the study of a defect in DD-RSH-CAM (with r2SCAN's lattice and size correction) run on monoclinic Ag2In2SiS6 (Cc), Zn at an interstitial site finished: donor ionisation energy EC − ED calculated with DD-RSH-CAM = 0.86 eV, min(ET − EV, EC − ET) for the deepest defect level in DD-RSH-CAM = 0.86 eV
r2SCANh run on orthorhombic Rb2NiAs2 (Cmcm) finished: calculated direct band gap = 1.28 eV, calculated band-gap energy (incl. SOC) = 1.25 eV, mass per unit volume = 4.35 g/cm³, decomposition energy (negative if stable) = -61 meV per atom
r2SCAN+rVV10 run on orthorhombic HfGeTe4 (Cmc21) (remark: no self-trapped carrier was found) finished: self-trapped hole (STH) binding energy = 0.00 eV
r²SCAN run on Y3Sc2Sb3 (P63/mcm) finished: bulk modulus B = 72 GPa